According to DFT-r2SCAN, Mo3Ru3Ga2 in R3m has a crystallographic density Dx of 10.51 g/cm3, an average nearest-neighbor distance of 2.626 Å, a lattice parameter a of 4.337 Å, a unit-cell edge length c of 21.25 Å and a d_avg (Mo site to first-shell neighbours) of 2.737 Å.
According to DFT-r2SCAN, SrCuSn2Ge in I4mm, no. 107 has a crystallographic density Dx of 6.457 g/cm3, an average nearest-neighbor distance of 2.727 Å, a lattice parameter a of 4.734 Å, a unit-cell edge length c of 10.58 Å and an average nearest-neighbor distance at the 5-coordinate Cu site of 2.619 Å.